{"compound": "amorphous HfO2 with 6.7 OH per nm²", "system": "HfCl4 adsorbed on a full inhibitor layer of pivalic acid (bound by tBuCOOH + OH* → C5H9O2* + H2O; 3.3 per nm²), less one molecule per cell,, 1.19 nm² cell", "method": "HSE06-D3(BJ)//r²SCAN+rVV10", "remark": "not checked against measurements; includes a rearrangement of the surface; one patch of a glass that a learned potential made", "ΔE_ads for the molecularly adsorbed state (negative = stable) [eV]": -2.15}